- polar orthorhombic (Pca21) HfO2 with Lu on 6.25% of the cation sites and compensating vacancies on 1.56% of the O sites, clamped to the polar phase's (111) plane at 0% biaxial strain, in its own lowest orientation, one quasi-random Hf30Lu2O63 cell: r²SCAN+rVV10 mean Bader charge of Lu 2.21 e, mean Bader charge of Hf 2.73 e, mean Bader charge of O -1.37 e